{"compound": "Al1 Ba2 Cu1", "space_group": "R3m, no. 160", "method": "r²SCAN+SOC", "DOS within ~0.2 eV of EF [states/eV per atom]": 0.796, "average Fermi velocity [10⁵ m/s]": 2.865}
{"compound": "PtTe2 (platinum ditelluride)", "space_group": "Pnnm, no. 58", "method": "PBEsol", "DOS within ~0.2 eV of EF [states/eV per atom]": 0.611}
{"compound": "Al4 Ge2 La1 Ni1", "space_group": "R-3m, no. 166", "system": "(0001)-plane biaxial strain: +1%", "method": "HSE06", "DOS within ~0.2 eV of EF [states/eV per atom]": 0.176, "strain energy [meV per atom]": 2.442, "mean biaxial stress (tension positive) [GPa]": 1.929}
{"compound": "Al4 Ir3 Pt1", "space_group": "P4/mmm, no. 123", "method": "HSE06", "DOS within ~0.2 eV of EF [states/eV per atom]": 0.134}
{"compound": "Hf3 S2 Se2 Te2", "space_group": "P3m1, no. 156", "system": "(0001)-plane biaxial strain: -1.5%", "method": "rev-vdW-DF2", "DOS within ~0.2 eV of EF [states/eV per atom]": 0.234}
{"compound": "Nb5Fe", "space_group": "P4/mmm", "system": "+1.6% biaxial strain in the (001) plane, other dimensions held", "method": "r²SCAN", "DOS within ~0.2 eV of EF [states/eV per atom]": 1.072, "spin polarization near the Fermi level [%]": 7.31, "maximum local spin moment [Bohr magnetons]": 2.280, "strain energy [meV per atom]": 9.726, "mean biaxial stress (tension positive) [GPa]": 5.550}
{"compound": "Ca1 Cu1", "space_group": "Pm-3m, no. 221", "method": "HSE06", "DOS within ~0.2 eV of EF [states/eV per atom]": 0.744, "average Fermi velocity [10⁵ m/s]": 6.324}
{"compound": "As1 C2 Se1 V4", "space_group": "P-6m2, no. 187", "system": "at the lattice parameters of Ti4C2AsSe", "method": "HSE12s+SOC", "DOS within ~0.2 eV of EF [states/eV per atom]": 0.493}